compound & symmetry & system & method & remark & result \\
\hline
Fe₂CoGe (1 1 0) surface & F-43m & 4.0 Å film & hybrid DFT (HSE06) & doubtful & density of states within about 0.2 eV of the Fermi level 0.194 states/eV per atom; spin polarisation near the Fermi level -5.54 % \\
LaPdCuGa & R3m & (11-20) surface, 8.7 Å film & HSE12s & - & density of states within about 0.2 eV of the Fermi level 0.592 states/eV per atom \\